Simulation summary

We ran HSE06 ΔSCF on r2SCAN+rVV10 geometries on a surface O atom (bonded to Si, and to Sn of the adsorbate; 0.4 Å below the adsorbate-free surface's top heavy atom) beside the adsorbed product of the step O-Sn(NMe2)3* + O3 → O-Sn(NMe2)2(NMeCH2-OOOH)* (earlier: Sn(NMe2)4 binds at O-H and loses NMe2 as HNMe2) on hydroxylated α-cristobalite SiO$_2$(101) (single silanols, 4.9 OH/nm²) (surface coverage 0.61 nm⁻²) (remark: its lab check passed, but had no case like this; the product may have lower forms) and found that its O 1s binding energy (referenced to the vacuum level of the adsorbate-free surface, calibrated to one measured line) is 536.94 eV and its O 1s binding energy shift relative to the substrate peak is -1.02 eV. When a surface O atom (bonded to 3 Al, and to W of the adsorbate; level with the adsorbate-free surface's top heavy atom; one of 2 alike) beside reacted WF6 (split into F4W (on Al and O) and 2 × F (on Al)) on clean (0001)-oriented α-Al$_2$O$_3$ surface (surface coverage 0.73 nm⁻²) is calculated with HSE06 ΔSCF on r2SCAN+rVV10 geometries (remark: its lab check passed, but had no case like this; other products may be lower), the O 1s binding energy (referenced to the vacuum level of the adsorbate-free surface, calibrated to one measured line) is 536.53 eV and the O 1s binding energy shift relative to the substrate peak is 1.29 eV. We ran PBEsol ΔSCF on r2SCAN+rVV10 geometries on an O atom (in C2H3O2; bonded to C, and to Ga of the surface; one of 2 alike) of reacted acetic acid (split into C2H3O2 (on Ga) and H (on N)) on pristine GaN(10$\bar{1}$0) (surface coverage 1.01 nm⁻²) (remark: its lab check passed, but had no case like this; other products may be lower) and found that its O 1s binding energy (referenced to the vacuum level of the adsorbate-free surface, calibrated to one measured line) is 537.57 eV. We ran r2SCAN ΔSCF on r2SCAN+rVV10 geometries on a surface O atom (bonded to 2 Hf, and to Mo of the adsorbate; 0.2 Å above the adsorbate-free surface's top heavy atom) beside intact adsorbed MoO2Cl2 on HfO$_2$($\bar{1}$11) (monoclinic, clean surface) (surface coverage 0.76 nm⁻²) (remark: its lab check passed, but had no case like this) and found that its O 1s binding energy (referenced to the vacuum level of the adsorbate-free surface, calibrated to one measured line) is 535.82 eV, its O 1s binding energy shift relative to the substrate peak is 0.33 eV, its initial-state component of the O 1s binding energy shift with respect to the substrate line is 0.51 eV and its ΔBE_final(O 1s) vs. substrate peak is -0.18 eV.